Calculated properties

In-Ga-Zn oxide (amorphous, 1:4:1 metal atomic ratio), O atom (neighbours Ga at 1.89 Å (which has 4 O), Ga at 1.91 Å (5 O), Ga at 2.03 Å (4 O); 2.38 Å from the defect) at interstitial H (charge -1; as H on metal; nearest metals Zn at 1.6 Å, Ga at 1.8 Å, Ga at 2.7 Å, Ga at 3.4 Å and Ga at 3.4 Å)
functional: LAK on r²SCAN geometries
remark: such values missed their lab check; a learned potential made the glass; usually not the lowest form at this charge
quadrupole coupling C_Q of ¹⁷O: 5.55 MHz
field-gradient asymmetry η: 0.43

a-InGaZnO4 obtained at a quenching rate of 3 K ps⁻¹, O atom (bonded to 2 In, 1 Ga and 1 Zn; 3.32 Å from the defect) at interstitial H (charge -1; as H on metal; nearest metals In at 1.8 Å, Ga at 2.1 Å, Ga at 2.6 Å, Ga at 2.8 Å and Ga at 2.8 Å)
functional: LAK on r²SCAN geometries
remark: such values missed their lab check; a learned potential made the glass; usually not the lowest form at this charge; includes a lasting rearrangement of the glass
quadrupole coupling C_Q of ¹⁷O: -3.10 MHz

In-Ga-Zn oxide (amorphous, 2:1:2 metal atomic ratio), O atom (bonded to 2 In and 1 Ga at 1.86 to 2.12 Å), pristine structure from quench run 2
functional: HSE06 on r²SCAN geometries
remark: such values missed their lab check; a learned potential made the glass
quadrupole coupling C_Q of ¹⁷O: 4.70 MHz

amorphous In-Ga-Zn oxide (In:Ga:Zn = 3:1:2), O atom (bonded to 2 In and 2 Zn; to 2 In and 1 Zn without the defect; 3.66 Å from the defect) at an O vacancy holding one H (charge +1; as H on metal; the missing O was bonded to 2 In and 2 Zn; nearest metals Zn at 1.8 Å, In at 2.1 Å, In at 2.5 Å, Zn at 2.6 Å and In at 3.1 Å)
functional: HSE06 on r²SCAN geometries
remark: such values missed their lab check; a learned potential made the glass
quadrupole coupling C_Q of ¹⁷O: -3.29 MHz